Simulation summary

Q: What does rev-vdW-DF2 give for the reaction Al(CH3CH(CH2)CH3)2(Cp)* → Al(CH3CH(CH2)CH3)(Cp)* + CH3CH(CH2)CH3* on Al-terminated RuAl(100)?
A: The Al-C distance in the transition state (breaking bond) is 3.58 Å, the magnitude of the transition state's imaginary frequency (rigid slab) is 61 cm-1, the net Bader charge on the adsorbate in the transition state is -2.21 e and the zero-point correction to the forward barrier is -0.02 eV.

Task: estimate the rev-vdW-DF2 result for the reaction AlCpI* → AlI* + (Cp)* on Al-terminated Al3Ta(110).
Answer: Al-C distance in the transition state (breaking bond) 2.60 Å, magnitude of the transition state's imaginary frequency (rigid slab) 78 cm-1, net Bader charge on the adsorbate in the transition state -0.70 e and zero-point correction to the forward barrier -0.03 eV

Task: estimate the rev-vdW-DF2 result for scission of surface-bound Al(CH3)3F into surface-bound Al(CH3)2F and CH3 on Mo(321) (remark: the barrier may be far too high, as the path may not begin at the reactant's lowest pose; the path may not begin at the reactant's pose).
Answer: Al-C distance in the transition state (breaking bond) 2.35 Å, magnitude of the transition state's imaginary frequency (rigid slab) 101 cm-1, net Bader charge on the adsorbate in the transition state -0.72 e and zero-point correction to the forward barrier -0.04 eV

Task: estimate the rev-vdW-DF2 result for the reaction Al(CH3)3Cl* + RhCl2* → Al(CH3)2Cl* + Rh(CH3)Cl2* on Al/Rh-terminated RhAl(110) (remark: the saddle is only one stage's, and another may be higher; DFT didn't follow the whole path).
Answer: Al-C distance in the transition state (breaking bond) 3.20 Å, C-Rh distance in the transition state (forming bond) 2.08 Å, magnitude of the transition state's imaginary frequency (rigid slab) 31 cm-1, net Bader charge on the adsorbate in the transition state -1.24 e and zero-point correction to the forward barrier 0.00 eV

Q: What does rev-vdW-DF2 give for the reaction Al(CH3)2(Cp)* → Al(CH3)(Cp)* + CH3* on Al-terminated γ-TiAl(110) (remark: the saddle has no imaginary mode on a rigid slab)?
A: The Al-C distance in the transition state (breaking bond) is 2.35 Å, the net Bader charge on the adsorbate in the transition state is -1.02 e and the zero-point correction to the forward barrier is -0.01 eV.

Q: What does rev-vdW-DF2 give for the reaction Al(CH3)3* → Al(CH3)2* + CH3* on Al/Ni-terminated NiAl(110) precovered with 5.3 CH3 per nm² (simulation cell of 0.94 nm² in the surface plane) (remark: the saddle has no imaginary mode on a rigid slab)?
A: The Al-C distance in the transition state (breaking bond) is 2.20 Å, the net Bader charge on the adsorbate in the transition state is -0.12 e and the zero-point correction to the forward barrier is -0.01 eV.

Task: estimate the rev-vdW-DF2 result for the AlH(CH3)2Br + ScBr2 → AlH(CH3)Br + Sc(CH3)Br2 reaction with all species adsorbed on Al/Sc-terminated Al3Sc(111) (remark: the saddle is only one stage's, and another may be higher; DFT didn't follow the whole path).
Answer: Al-C distance in the transition state (breaking bond) 3.54 Å, C-Sc distance in the transition state (forming bond) 2.20 Å, magnitude of the transition state's imaginary frequency (rigid slab) 29 cm-1, net Bader charge on the adsorbate in the transition state -1.19 e and zero-point correction to the forward barrier -0.05 eV

Q: What does rev-vdW-DF2 give for the reaction Al(Me-amd)(CH3)* → Al(Me-amd)* + CH3* on Ru(10-11) (Me-amd: N,N'-dimethylacetamidinate)?
A: The Al-C distance in the transition state (breaking bond) is 2.60 Å, the magnitude of the transition state's imaginary frequency (rigid slab) is 155 cm-1, the net Bader charge on the adsorbate in the transition state is 0.32 e and the zero-point correction to the forward barrier is -0.03 eV.

Task: estimate the rev-vdW-DF2 result for the transfer of the cyclopentadienyl ring from adsorbed CpAl(CH3CH(CH2)CH3)2 to the Al/Ir-terminated IrAl(110) surface to leave adsorbed Al(CH3CH(CH2)CH3)2.
Answer: Al-C distance in the transition state (breaking bond) 3.07 Å, magnitude of the transition state's imaginary frequency (rigid slab) 93 cm-1, net Bader charge on the adsorbate in the transition state 0.08 e and zero-point correction to the forward barrier -0.10 eV

Q: What does rev-vdW-DF2 give for the reaction Al(CH3CH(CH2)CH3)3Cl* + CoCl* → Al(CH3CH(CH2)CH3)2Cl* + Co(CH3CH(CH2)CH3)Cl* on Al/Co-terminated CoAl(110) (remark: further bonds break past the saddle)?
A: The Al-C distance in the transition state (breaking bond) is 2.29 Å, the C-Co distance in the transition state (forming bond) is 2.18 Å, the magnitude of the transition state's imaginary frequency (rigid slab) is 397 cm-1, the net Bader charge on the adsorbate in the transition state is -0.97 e and the zero-point correction to the forward barrier is 0.01 eV.

Task: estimate the rev-vdW-DF2 result for Al(CH3)3* dissociation to Al(CH3)2* and CH3* on the Al-terminated θ-CuAl2(001) surface at an acac precoverage of 1.6 nm⁻² (1.83 nm² cell, acac: acetylacetonate).
Answer: Al-C distance in the transition state (breaking bond) 2.77 Å, magnitude of the transition state's imaginary frequency (rigid slab) 10 cm-1, net Bader charge on the adsorbate in the transition state -0.34 e and zero-point correction to the forward barrier 0.01 eV

Task: estimate the rev-vdW-DF2 result for scission of surface-bound Al(CH3)F into surface-bound AlF and CH3 on Rh(111).
Answer: Al-C distance in the transition state (breaking bond) 2.53 Å, magnitude of the transition state's imaginary frequency (rigid slab) 59 cm-1, net Bader charge on the adsorbate in the transition state 1.01 e and zero-point correction to the forward barrier -0.01 eV

Task: estimate the rev-vdW-DF2 result for the reaction Al(CH3)3F* → Al(CH3)2F* + CH3* on Al-terminated Al3Ti(110).
Answer: Al-C distance in the transition state (breaking bond) 2.96 Å, magnitude of the transition state's imaginary frequency (rigid slab) 52 cm-1, net Bader charge on the adsorbate in the transition state -0.88 e and zero-point correction to the forward barrier 0.01 eV

Task: estimate the rev-vdW-DF2 result for the reaction Al(CH3)* → Al* + CH3* on Cu(111).
Answer: Al-C distance in the transition state (breaking bond) 2.66 Å, magnitude of the transition state's imaginary frequency (rigid slab) 127 cm-1, net Bader charge on the adsorbate in the transition state 0.53 e and zero-point correction to the forward barrier -0.04 eV